Calculated properties

Task: estimate the AM05 result for tetragonal Y₄Au₃Li (P4/mmm, No. 123).
Answer: near-Fermi-level density of states (DOS, window half-width ≈ 0.2 eV) 0.694 states/eV per atom

Q: What does PBEsol give for trigonal AgSnSb (P3m1, No. 156)?
A: The near-Fermi-level density of states (DOS, window half-width ≈ 0.2 eV) is 0.469 states/eV per atom and the ⟨vF⟩ is 10.00 10⁵ m/s.